Simulation summary

Pd1 Ta2 (I4/mcm)
functional: PET-OMat-S (machine-learned potential)
compression modulus: 204 GPa